Within DFT (r2SCAN), Cd₂SnZnO₄ (space group P2/m, monoclinic) (at 16 GPa) is found to have a reflectance R at λ = 589 nm of 23.45 %, a refractive index at 589 nm of 2.279, an extinction coefficient κ (λ = 589 nm) of 1.076, a refractive index at 193 nm of 1.867 and an extinction coefficient κ (λ = 193 nm) of 1.111. Within vdW-DF-cx, CsCl-type NiTi is found to have a reflectance R at λ = 589 nm of 37.15 %, a refractive index at 589 nm of 3.388, an extinction coefficient κ (λ = 589 nm) of 1.520, a refractive index at 193 nm of 1.119 and an extinction coefficient κ (λ = 193 nm) of 1.881. InAl3BAs5 (space group R3m) was studied in DFT (PBEsol), where its reflectance R at λ = 589 nm equals 36.49 %, its refractive index at 589 nm equals 3.981, its extinction coefficient κ (λ = 589 nm) equals 0.512, its refractive index at 193 nm equals 1.128 and its extinction coefficient κ (λ = 193 nm) equals 2.611. CuV2Si2 (space group P4/mbm) was studied in HLE17, where its reflectance R at λ = 589 nm equals 45.99 %, its refractive index at 589 nm equals 2.777, its extinction coefficient κ (λ = 589 nm) equals 2.510, its refractive index at 193 nm equals 1.958 and its extinction coefficient κ (λ = 193 nm) equals 2.680. Within hybrid DFT (HSE06), CuAlW₂O₈ (space group P3̄m1, trigonal) is found to have a reflectance R at λ = 589 nm of 10.10 %, a refractive index at 589 nm of 1.932, an extinction coefficient κ (λ = 589 nm) of 0.000, a refractive index at 193 nm of 2.795 and an extinction coefficient κ (λ = 193 nm) of 0.354. L12 PtNi₃ (+1.2% shear strain between [110] and [001]) was studied in DFT (PBEsol), where its reflectance R at λ = 589 nm equals 70.92 %, its refractive index at 589 nm equals 2.396, its extinction coefficient κ (λ = 589 nm) equals 4.629, its refractive index at 193 nm equals 1.395 and its extinction coefficient κ (λ = 193 nm) equals 1.729. V₂CrGaO₆ (space group R3, rhombohedral) was studied in mBEEF, where its reflectance R at λ = 589 nm equals 16.91 %, its refractive index at 589 nm equals 2.394, its extinction coefficient κ (λ = 589 nm) equals 0.075, its refractive index at 193 nm equals 2.466 and its extinction coefficient κ (λ = 193 nm) equals 1.114. Within DFT (PBEsol), ReNiSn (space group P4̄3m, cubic) is found to have a reflectance R at λ = 589 nm of 55.82 %, a refractive index at 589 nm of 3.965, an extinction coefficient κ (λ = 589 nm) of 3.353, a refractive index at 193 nm of 1.199 and an extinction coefficient κ (λ = 193 nm) of 2.491.